Calculated properties

Vacancy-mediated migration of Sc in cubic HfC in Fm-3m (on Hf's site, paired with a vacancy of Hf) was studied in r2SCAN (remark: not checked against measurements), where its solute–vacancy binding energy (positive = attractive) equals 0.57 eV. Within optB86b-vdW on r²SCAN geometries, vacancy-mediated migration of Bi in hexagonal Ti2AlN in P6_3/mmc (on Al's site, paired with a vacancy of Al) (remark: not checked against measurements) is found to have a solute–vacancy binding energy (positive = attractive) of 0.47 eV. Within optB86b-vdW on r²SCAN geometries, Os migration by the vacancy mechanism in TaSi2 in P6222 (on Ta's site, paired with a vacancy of Ta) (remark: not checked against measurements) is found to have a solute–vacancy binding energy (positive = attractive) of 0.38 eV. Within r2SCAN, vacancy-mediated migration of Sb in orthorhombic TiSi in Pnma (on Si's site, paired with a vacancy of Si, axes b < c < a) (remark: not checked against measurements) is found to have a solute–vacancy binding energy (positive = attractive) of 1.09 eV. Within PBEsol on r²SCAN geometries, Bi migration by the vacancy mechanism in NbSi2 in P6222 (on Si's site, paired with a vacancy of Si) (remark: not checked against measurements) is found to have a solute–vacancy binding energy (positive = attractive) of 0.90 eV. Vacancy-mediated migration of Ag in orthorhombic Ni2Si in Pnma (on Ni's site, paired with a vacancy of Ni, axes b < a < c) was studied in optB86b-vdW on r²SCAN geometries (remark: not checked against measurements), where its solute–vacancy binding energy (positive = attractive) equals 0.21 eV. Vacancy-mediated migration of Cd in trigonal Ta2N in P-31m (on Ta's site, paired with a vacancy of Ta) was studied in RPBE on r²SCAN geometries (remark: not checked against measurements), where its solute–vacancy binding energy (positive = attractive) equals 0.44 eV.